DFT results

Crystal, Case, Theory, Remark, log10 of the reaction rate per free site in s⁻¹ from the gas phase at 1 Torr and 25 °C, log10 of the reaction rate per free site in s⁻¹ from the gas phase at 1 Torr and 250 °C, log10 of the reaction rate per free site in s⁻¹ from the gas phase at 1 Torr and 600 °C, Common logarithm of the rate coefficient in s⁻¹ for crossing the barrier from the adsorbed state at 25 °C, Common logarithm of the rate coefficient in s⁻¹ for crossing the barrier from the adsorbed state at 250 °C, Common logarithm of the rate coefficient in s⁻¹ for crossing the barrier from the adsorbed state at 600 °C
"Si(110), with one H on each top Si atom", "etch step H2O2(g) → H2O (near the surface, with no covalent bond to it) + O (on the site's own Si and its neighbour Si), with the surface's Si-Si parted (the first reaction of H2O2 near the Si-Si back bond of (*Si)(*SiH)2Si(OH)), 1.25 nm² cell", transition-state theory on HSE06-D3(BJ)//r2SCAN+rVV10 with a ωB97M-V cluster correction, r2SCAN+rVV10 missed its lab check on barriers; another bond may react more easily, -15.1, -7.8, -3.8, -9.3, -0.1, 4.9
α-cristobalite SiO2(101) with 4.9 F per nm², "etch step (*O)SiF3 + HF(g) → *OH + SiF4(g) (HF breaking the last Si-O back bond; once the site has reacted with 2 HF), 1.63 nm² cell", transition-state theory on HSE06-D3(BJ)//r2SCAN+rVV10, r2SCAN+rVV10 missed its lab check on barriers, -13.7, -6.9, -3.2, -8.5, 0.2, 4.8